{"formula": "Li4Ni3MnFe2W2O16", "sg": "Cm", "xc": "r2SCAN+U", "largest site-resolved magnetic moment [Bohr magnetons]": 3.87, "Js [T]": 0.04, "FM stabilisation energy against the most favourable competing order [meV per magnetic atom]": -21}
{"formula": "cubic Co3ScC", "sg": "Pm-3m, no. 221", "xc": "r2SCAN+rVV10", "largest site-resolved magnetic moment [Bohr magnetons]": 1.22, "Js [T]": 0.66, "magnitude of the spin polarisation of the Fermi-level density of states [%]": 26, "FM stabilisation energy against the most favourable competing order [meV per magnetic atom]": 16}
{"formula": "hexagonal Rh3ScGe2", "sg": "P6_3/mmc, no. 194", "xc": "r2SCAN", "density [g/cm³]": 9.12, "formation energy with respect to competing phases [meV/atom]": 9, "cohesion energy [eV atom⁻¹]": 5.52, "N(EF) [per eV per atom]": 0.32}
{"formula": "orthorhombic ZnYRbTe3", "sg": "Cmcm, no. 63", "xc": "an optimally tuned hybrid (PBE-based)", "short-range HFX fraction αSR (tuned) [%]": 38.4, "quadratic spread of the Wannier function used to tune the functional [Å²]": 3.08}
{"formula": "barytocalcite BaCaC2O6", "xc": "r2SCAN", "energy of the self-trapped hole level above the valence band maximum [eV]": 2.05, "energy gain upon hole self-trapping [eV]": 0.829}
{"formula": "ZnIn2SnO6", "sg": "Ibca", "xc": "HSE06", "calculated band gap [eV]": 2.65}
{"formula": "WC-type CrC", "sg": "P-6m2", "case": "(11-21) surface", "xc": "r2SCAN", "remark": "on (11−21), with the saddle 0.56 eV below the gas", "dissociative adsorption barrier of gas-phase H2O (r2SCAN) [eV]": 0.00}
{"formula": "cubic Ni4Mg2C(311)", "sg": "Fd-3m, no. 227", "case": "no spin", "xc": "r2SCAN", "surface energy [J/m^2]": 0.50}
{"formula": "monoclinic Nb2HfUC4", "sg": "P2/m, no. 10", "xc": "r2SCAN", "atomic volume [Å³/atom]": 12.4}
{"formula": "Lu16Cu15NbO48", "sg": "P-1", "xc": "r2SCAN+U", "atomic volume [Å³/atom]": 10.9}
{"formula": "Zr2AlSi", "sg": "Amm2", "case": "(100) surface", "xc": "r2SCAN", "surface energy [J/m^2]": 1.96}
{"formula": "TbOBr", "sg": "R-3m", "xc": "rev-vdW-DF2", "atomic volume [Å³/atom]": 21.1}
{"formula": "ScIn28Ga3O48", "sg": "P-1", "xc": "r2SCAN", "formation energy [eV atom⁻¹]": -1.92}
{"formula": "cubic Sn2FeLa6", "sg": "Fm-3m, no. 225", "xc": "r2SCAN", "magnetic moment per atom [μ_B/atom]": 0.00}
{"formula": "triclinic Zn7AuO16", "sg": "P-1, no. 2", "xc": "r2SCAN", "largest site-resolved magnetic moment [Bohr magnetons]": 0.46, "Js [T]": 0.00, "FM stabilisation energy against the most favourable competing order [meV per magnetic atom]": -2}
{"formula": "orthorhombic Ni2W", "sg": "Immm, no. 71", "xc": "r2SCAN", "shear modulus G [GPa]": 113, "Young's modulus of elasticity [GPa]": 297}